First-principles data

1. Cs6TeSF2 in Fm-3m: r2SCAN+D4 (remark: doubtful: the cell and its end members may not have kept one structure) Cs3TeF–Cs3SF mixing energy (Pm-3m endmembers as reference) 6.462 meV per atom